Simulation summary

vdW-DF-cx gives the (11-20) face of Ni1 Pt1 in P-6m2 (8.2 Å film) a magnetic moment per atom of 0.56 μB per atom.
PBEsol predicts that the (010) face of Ga8 Hf1 Na1 in C2/m (6.7 Å film) has a mean density of states in a window of roughly ±0.2 eV centred on EF of 0.472 states/eV per atom.